DFT results

r2SCAN meta-GGA run on ε-Fe, substitutional Ni impurity (Ni_Fe), 1 in 36 finished: a = 2.522 Å, length of lattice vector c = 4.381 Å, lattice volume change on a per-atom basis = 22.38 %
r2SCAN meta-GGA run on In4Al3P2As5 in No. 1 finished: a = 4.133 Å, cell parameter along the b axis = 7.169 Å, length of lattice vector c = 12.45 Å
r2SCAN meta-GGA run on Zr3TiTe8, sheet finished: a = 7.943 Å, thickness d from the bottommost to the topmost atom = 3.570 Å
r2SCAN meta-GGA run on LuMn4Al8 intermetallic in No. 12, Pb dopant on an Al site (Pb_Al) (14-fold site), 1 in 16 finished: a = 10.08 Å, cell parameter along the b axis = 8.743 Å, length of lattice vector c = 4.913 Å, ⟨dNN⟩ (dopant site, 14-fold coordination) = 2.930 Å, lattice volume change on a per-atom basis = 2.617 %
GGA-PBEsol run on rubidium silver indium chloride (RbAgInCl6) in No. 5 finished: a = 6.943 Å, cell parameter along the b axis = 11.02 Å, length of lattice vector c = 7.213 Å
r2SCAN meta-GGA run on tantalum niobium molybdenum phosphide (Ta2Nb2MoP5) in No. 187, Hf dopant on a Ta site (Hf_Ta), 1 in 6 finished: a = 3.316 Å, length of lattice vector c = 16.51 Å, ⟨dNN⟩ (dopant site, 6-fold coordination) = 2.583 Å, lattice volume change on a per-atom basis = 0.869 %
r2SCAN meta-GGA run on Pd2Cd in P-1 finished: a = 4.176 Å, cell parameter along the b axis = 4.750 Å, length of lattice vector c = 5.597 Å, mass density = 11.08 g/cm3, average nearest-neighbor distance = 2.766 Å, mean nearest-neighbour (NN) distance of cadmium for a coordination number of 12 = 2.860 Å
r2SCAN meta-GGA run on Li3ScB2O6 in No. 14 finished: a = 4.764 Å, cell parameter along the b axis = 5.927 Å, length of lattice vector c = 9.383 Å
GGA-PBEsol run on MnFeAl intermetallic in No. 107 finished: a = 2.654 Å, length of lattice vector c = 9.490 Å, mass density = 6.845 g/cm3, average nearest-neighbor distance = 2.391 Å, minimum interatomic distance = 2.341 Å
r2SCAN meta-GGA run on MgPd9Zn2 intermetallic in No. 123 finished: a = 3.896 Å, length of lattice vector c = 11.65 Å
r2SCAN meta-GGA run on Cd3Zn2S3Te2 in Cm, Ga substituting for Cd (site 3 of 3), 1 in 9 finished: a = 7.292 Å, cell parameter along the b axis = 4.208 Å, length of lattice vector c = 17.48 Å, ⟨dNN⟩ (dopant site, 4-fold coordination) = 2.561 Å, lattice volume change on a per-atom basis = -0.171 %
HSE06 hybrid DFT run on Y2CoNiO6 in R-3 finished: a = 5.395 Å, length of lattice vector c = 12.53 Å
GGA-PBEsol run on VPd4Cu3 in Pmma, Cr substituting for V, 1 in 4 (remark: doubtful) finished: a = 8.635 Å, cell parameter along the b axis = 5.490 Å, length of lattice vector c = 4.451 Å, ⟨dNN⟩ (dopant site, 12-fold coordination) = 2.669 Å, lattice volume change on a per-atom basis = 0.247 %
r2SCAN meta-GGA run on Np in No. 129 finished: a = 4.570 Å, length of lattice vector c = 3.475 Å, mass density = 21.69 g/cm3, average nearest-neighbor distance = 2.523 Å, minimum interatomic distance = 2.523 Å; vs experimental value: a = 4.9, c = 3.39 Å (β (Ad), form stable at 278-540 C), density 19.36 g/cm³ (β, tetragonal, phase stable at 280-576 C, X-ray density)
r2SCAN meta-GGA run on ordered W0.5Mo0.5STe, Se dopant on a S site (Se_S) (next to 1 Mo and 2 W) in a sheet, 1 in 12 finished: a = 3.372 Å, cell parameter along the b axis = 5.843 Å, thickness d from the bottommost to the topmost atom = 3.541 Å, ⟨dNN⟩ (dopant site, 3-fold coordination) = 2.568 Å, relative variation of the area per atom = 0.345 %
r2SCAN meta-GGA run on HfPdAgAl intermetallic in No. 216 finished: a = 6.467 Å, mass density = 10.31 g/cm3, average nearest-neighbor distance = 2.800 Å, minimum interatomic distance = 2.800 Å